| formula | symmetry | case | method | remark | result |
|---|---|---|---|---|---|
| (100)-oriented AlPd₂ surface | I4/mmm | film 13.2 angstroms in thickness | HISS | - | theoretical band gap 0.0 eV |
| Sr2Mg4SnGe3 | C222 | Ba substituting for Sr, 1 in 6 | r2SCAN+SOC | doubtful | DOS within ~0.4 eV of EF 0.184 states/eV per atom |
| (001)-oriented BiO₆Pb₂Ru surface | P2₁/c | film 4.2 angstroms in thickness | r2SCAN meta-GGA | not the ground state | maximum site-projected spin moment 0.170 μ_B |
| Ag₂Cs₂S₃SeZr | P1 | Cl_S defect (site 1 of 3), 1 out of 12 | HSE06 hybrid DFT | - | theoretical largest gap near EF 1.737 eV; theoretical energy gap between occupied and unoccupied states 0.928 eV; net spin magnetic moment per cell 1 μ_B; maximum site-projected spin moment 0.295 μ_B |
| P₂SiZr | P1 | As_P defect (next to 1 Si), 1 out of 14 | PET-OMAD-S (machine-learned potential) | - | energy of substitution 0.4 eV |
| Ag₇Au₂ | P3̄1m | - | EAM (force field) | - | cell volume per atom 17 A^3/atom |
| AsCuKRb | Ama2 | - | r2SCAN meta-GGA | - | bulk modulus B 22 GPa |
| BaMg₂Sb₂ | I4/mmm | neutral V_Sb defect, supercell size: 45 atoms | r2SCAN meta-GGA | doubtful | net spin magnetic moment per cell 0.202 μ_B; maximum site-projected spin moment 0.012 μ_B |
| FeGaSe₈V₃ | R3m | neutral Vac_Se defect (next to 1 Fe, 1 Ga and 2 V), supercell size: 26 atoms | PBEsol+DMFT | - | maximum long-time d-shell magnetic moment in the paramagnetic phase 2.329 μ_B; maximum equal-time d-shell moment 2.658 μ_B |
| AlIn₃N₇Sc₃ | R3m | Hf_Sc defect (site 1 of 3), 1 out of 9 | HSE06 hybrid DFT | - | theoretical largest gap near EF 1.806 eV; theoretical energy gap between occupied and unoccupied states 0.000 eV |
| AlClO | - | neutral V_Cl defect in a sheet, supercell size: 24 atoms | HSE06 hybrid DFT | - | theoretical energy gap between occupied and unoccupied states 2.285 eV; net spin magnetic moment per cell 1 μ_B; maximum site-projected spin moment 0.138 μ_B |
| MnPbSnZr₆ | P6̄ | - | WC | doubtful: it includes the strain energy of another functional's geometry | mixing energy relative to Zr₆MnSn₂ and Zr₆MnPb₂ in the P6̄2m structure -0.262 meV per atom |
| FeRh2Pt | P4/mmm | neutral Pt vacancy, 32-atom cell, from the pure elements | r2SCAN meta-GGA | - | defect formation energy 2.7 eV |
| CdGe₂O₇Sn | Imma | Ag_Cd defect, 1 out of 4 | HSE06 hybrid DFT | - | net spin magnetic moment per cell 1 μ_B; maximum site-projected spin moment 0.517 μ_B |
| As₂Si | - | neutral V_Si defect (site 2 of 2) in a sheet, supercell size: 48 atoms | r2SCAN meta-GGA | - | electron affinity 5.1 eV |
| Ba5O4 | I4/m | - | MACE-MPA-0 (machine-learned potential) | - | cell volume per atom 26 A^3/atom |
| TiPd2Zn | I4/mmm | V substituting for Ti, 1 in 8 | r2SCAN meta-GGA | - | energy of substitution 0.9 eV |
| ordered Mg₀.₆₂₅Zn₀.₃₇₅O | P3m1 | neutral V_Mg defect (site 2 of 5), supercell size: 48 atoms | OFR2 | - | net spin magnetic moment per cell 1.999 μ_B; maximum site-projected spin moment 0.204 μ_B |
| Ni5Cu | P-6m2 | (11-20) surface, 3.7 Å film | PBEsol+DMFT | - | maximum long-time d-shell magnetic moment in the paramagnetic phase 0.684 μ_B; maximum equal-time d-shell moment 1.038 μ_B; quasiparticle mass enhancement 3.576 |
| Sr2AuGa4Ge3 | P-4m2 | neutral Xe interstitial, 40-atom cell | vdW-DF2 | - | DOS within ~0.4 eV of EF 0.311 states/eV per atom |
| As₇Ga₆In | I4̄m2 | neutral In_As defect (site 1 of 4), 28 atoms per supercell, pure elements as reference | PET-OMat-S+D3(BJ) (machine-learned potential) | - | defect formation energy 2.2 eV |
| AlCr₅V₆ | C2/m | Ti_V defect (next to 1 Al, 7 Cr and 6 V), 1 out of 12 | MACE-MPA-0 (machine-learned potential) | - | energy of substitution 0.2 eV |
| AgCa₂Y | P4mm | neutral V_Y defect, 32 atoms per supercell, pure elements as reference | r2SCAN meta-GGA | - | defect formation energy 1.2 eV |
| WPt6Ag | P4/mmm | Mg substituting for Ag, 1 in 4 | HSE06 hybrid DFT | - | DOS within ~0.4 eV of EF 0.408 states/eV per atom |